DFT results

- LiBeAl$_{2}$Sb$_{3}$ (P6$_{3}$): diffusion Monte Carlo on cohesion (with LDA's fixed nodes, against r2SCAN) correction by diffusion Monte Carlo to the cohesive energy -0.04 eV per atom
- MgSc2ZrO6 (R3): diffusion Monte Carlo on cohesion (with LDA's fixed nodes, against r2SCAN) correction by diffusion Monte Carlo to the cohesive energy -0.04 eV per atom
- beryllium diboride (F$\bar{4}$3m): diffusion Monte Carlo on cohesion (with LDA's fixed nodes, against r2SCAN) correction by diffusion Monte Carlo to the cohesive energy -0.31 eV per atom
- Al$_{3}$BC$_{3}$ (P6$_{3}$/mmc): diffusion Monte Carlo on cohesion (with LDA's fixed nodes, against r2SCAN) correction by diffusion Monte Carlo to the cohesive energy -0.04 eV per atom
- Ba$_{2}$Zr$_{3}$S$_{8}$ (C2/m): diffusion Monte Carlo on cohesion (with LDA's fixed nodes, against r2SCAN+rVV10) correction by diffusion Monte Carlo to the cohesive energy -0.11 eV per atom
- IF3 (Pnma): diffusion Monte Carlo on cohesion (with LDA's fixed nodes, against r2SCAN+rVV10) correction by diffusion Monte Carlo to the cohesive energy -0.28 eV per atom
- cesium hexafluorosilicate (Fm$\bar{3}$m): diffusion Monte Carlo on cohesion (with LDA's fixed nodes, against r2SCAN) correction by diffusion Monte Carlo to the cohesive energy 0.01 eV per atom
- scandium(III) telluride (R$\bar{3}$c): diffusion Monte Carlo on cohesion (with LDA's fixed nodes, against r2SCAN+rVV10) correction by diffusion Monte Carlo to the cohesive energy -0.28 eV per atom
- YScO3 (R3c): diffusion Monte Carlo on cohesion (with LDA's fixed nodes, against r2SCAN) correction by diffusion Monte Carlo to the cohesive energy -0.06 eV per atom
- dolomite CaMg(CO3)2 (R-3): diffusion Monte Carlo on cohesion (with LDA's fixed nodes, against r2SCAN) correction by diffusion Monte Carlo to the cohesive energy -0.05 eV per atom
- gamma-Be$_{2}$(BO$_{3}$)F: diffusion Monte Carlo on cohesion (with LDA's fixed nodes, against r2SCAN) correction by diffusion Monte Carlo to the cohesive energy -0.11 eV per atom
- ZrSiTe$_{4}$ (Cmc2$_{1}$): diffusion Monte Carlo on cohesion (with LDA's fixed nodes, against r2SCAN+rVV10) correction by diffusion Monte Carlo to the cohesive energy -0.07 eV per atom